Calculated properties

We ran PBEsol on the (010) surface of AgInZrTe3 (P21/m) (6.1 Å film) and found that its specific surface energy is 0.5 J/m².
When Pd₂La₂Ge (100) (P4/mbm) (11.3 Å thick layer) is calculated with PBEsol, the specific surface energy is 1.1 J/m².
When the (10-10) surface of La3RhIn3Sn2 (P-62m) (19.9 Å film) is calculated with r2SCAN+SOC (remark: doubtful: it includes the strain energy of another functional's geometry), the specific surface energy is 0.8 J/m².
We ran r2SCAN+rVV10 on HfSe (100) (I4₁md) (10.6 Å thick layer) and found that its specific surface energy is 1.7 J/m².